* Zn diffusion along the coincidence-site-lattice interface between Cu(111) and Ti(0001), 4:3 lattice match, 30° rotation, strains of -0.6% and -0.6% in Ti: GGA-PBEsol (remark: the same calculation in r2SCAN missed its lab check; an idealized interface; may depend on the cell's width) minimum activation energy over directions, referenced to bulk diffusion -0.50 eV, lowest grain-boundary diffusion activation energy relative to bulk, including the segregation energy -0.53 eV